Computed values

Re3Ru on amorphous SiO2 was studied in r2SCAN with HSE06 band edges (remark: a learned potential made the glass; doubtful), where its p-type barrier height equals 4.965 eV.
Within r2SCAN+rVV10, Hf2N2S (0001) on a hexagonal GaN (10-10) substrate is found to have a separation work of 1.66 J m-2, a smallest cross-interface atomic separation of 2.06 Å and an interfacial dipole shift of 0.28 eV.
an In0.4375Ga0.5625As/In0.8125Ga0.1875P heterostructure grown on InP(001) was studied in HSE06 + spin-orbit coupling, where its conduction band offset (second layer relative to the first layer) equals 0.356 eV, its valence band offset (first layer relative to the second layer) equals 0.385 eV, its calculated band gap of the first layer equals 0.627 eV and its calculated band gap of the second layer equals 1.368 eV.
a SrHg (100) contact to LaSF (001) was studied in r2SCAN+rVV10 with HSE06 band edges (remark: this method failed a lab check: a barrier's change between two metals on one substrate), where its n-type barrier height equals -0.45 eV and its p-type barrier height equals 2.80 eV.
PrN (100) on a CaZnF4 (001) substrate was studied in r2SCAN+rVV10, where its separation work equals 1.31 J m-2, its smallest cross-interface atomic separation equals 2.07 Å and its interfacial dipole shift equals -1.61 eV.
Within r2SCAN, the crystalline NbAlC2–a-HfO2 interface, with 7 O/nm² at the interface (remark: a learned potential made the glass; this method failed its lab check) is found to have an effective workfunction Φ_eff of 4.079 eV.
Within HSE06, a BeTe (110)/CuAlSe2 (110) stack (remark: this method missed its lab check) is found to have a conduction band offset (film relative to the substrate) of 0.69 eV.
Within r2SCAN, a NiGa/N-terminated diamond (100) Schottky contact is found to have an interface energy of 3.55 J m-2.